According to r²SCAN+rVV10, the C7H6NNaO3S2(011) surface (P212121, no. 19) (top layer H, then O (out of NaCHO2N), CH, O, S (out of CS), a half-occupied layer of C2H4, C (out of CS), C2HO, NaCHON (out of NaCHO2N), C and C2H2S) has a calculated surface band gap of 2.24 eV.
At the DFT-r2SCAN level, the (001) facet of rubidium fluorosulfite (RbSO2F) (P21/m, no. 11) (top layer 2 O, then Rb) shows a calculated surface band gap of 4.51 eV.